{"compound": "B4 Os4 Th1", "space_group": "P4₂/n", "method": "r2SCAN", "volume [Å³ per atom]": 12.8}
{"compound": "B1 Cs1 F2 O3 Zn2", "space_group": "R32", "method": "r2SCAN+rVV10", "bulk modulus [GPa]": 30}
{"compound": "Fe7Co4Si5", "space_group": "I-42m", "method": "r2SCAN", "volume [Å³ per atom]": 10.6}
{"compound": "RbK3Pt2C4", "space_group": "P3m1", "method": "r2SCAN+rVV10", "density [g/cm³]": 4.46, "energy above competing phases [meV/atom]": 5, "cohesive energy [eV/atom]": 4.80}
{"compound": "C1 P1 Ti2", "space_group": "P6₃/mmc", "method": "PBE", "volume [Å³ per atom]": 12.6}
{"compound": "As1 Co1 Ta1", "space_group": "Pnma", "method": "r2SCAN", "theoretical band gap [eV]": 0.00}
{"compound": "Cu3 Si4 Ta5", "space_group": "Cm", "method": "PBE", "density [g/cm³]": 11.01, "energy above competing phases [meV/atom]": 79, "cohesive energy [eV/atom]": 6.18, "states at Fermi level [per eV per atom]": 0.35}
{"compound": "Ge2 Li9", "space_group": "C2/m", "method": "PBEsol", "net magnetic moment [μB per atom]": 0.00}
{"compound": "Be4NpN4", "space_group": "I4/m", "method": "r2SCAN", "largest atomic moment [μB]": 2.68, "magnetisation [T]": 0.46, "size of the spin polarisation at Fermi level [%]": 100, "lead of parallel spins over the best other order [meV per magnetic atom]": 1}
{"compound": "Al1 H6 K2 Li1", "space_group": "R3̄m", "method": "PBE", "formation energy [eV per atom]": -0.28}
{"compound": "Nb1 O6 Re1", "space_group": "P1̄", "method": "r2SCAN+rVV10", "shear modulus [GPa]": 46.3, "Young's modulus [GPa]": 114}
{"compound": "MnCrI4", "space_group": "P2/c", "method": "r2SCAN+U", "formation energy [eV per atom]": -0.71}
{"compound": "Mn2 P1 V1", "space_group": "Fm3̄m", "method": "r2SCAN", "Young's modulus [GPa]": 360}
{"compound": "KCrBr2F2", "space_group": "P2/c", "method": "r2SCAN+U", "volume [Å³ per atom]": 24.0}
{"compound": "CsAgMgI4", "space_group": "I222", "method": "r2SCAN", "density [g/cm³]": 4.01, "energy above competing phases [meV/atom]": 6, "cohesive energy [eV/atom]": 2.61}
{"compound": "Cr1 O6 Rb3 Sc2", "space_group": "R3̄m", "method": "r2SCAN", "formation energy [eV per atom]": -2.62}